gas-phase reaction Li(OiPr) → LiH + Me2CO by CCSD(T)//PBE0-D3(BJ) (remark: not checked against measurements) => enthalpy change of the reaction at 298 K 199.0 kJ/mol